formula; space group; system; functional; CBM effective mass [m_0]
Ga3PAs2; P3m1, #156; -1% uniaxial deformation along [1-100]; PBEsol; 0.12
Ag3SI; R3; -; LDA; 0.22
Li2GeO3; Cmc2_1, #36; -; PBE+D3(BJ); 0.53
MoSeTe; R3m; -; PBE; 0.49
Ge2SiN4; Cc, #9; (010) in-plane biaxial strain of -4.5%, no out-of-plane cell relaxation; optB86b-vdW; 0.48
MgSiO3; C2/m; -; r²SCAN; 0.44
YSc6InN8; C2/m; -; PBEsol; 0.25
ZrSSe; -; ultrathin sheet, in-plane strain: +0.8%, biaxial; vdW-DF-C09; 0.43
BaSrHfZrO6; P2/m, #10; P = 8 GPa; RPBE; 0.51
PbZnO2; P4mm, #99; -; r²SCAN; 0.71
ScIn2GaO6; R3, #146; -0.75% (0001) biaxial strain; PBE; 0.28
ZrSiO4; Cmmm, #65; P = 3 GPa; r²SCAN; 0.63